{"formula": "Sn:ZrO2, monoclinic P21/c, with Sn on 3.12% of cation sites and uncompensated V_O on 1.56% of O sites", "case": "stress-free, one quasi-random Zr31SnO63 cell", "xc": "HSE06 hybrid DFT", "remark": "not checked against measurements", "mean static permittivity (at fixed strain)": 20.0, "mean optical permittivity": 4.62, "lowest principal static permittivity (at fixed strain)": 16.9, "middle principal static permittivity (at fixed strain)": 20.8, "highest principal static permittivity (at fixed strain)": 22.4}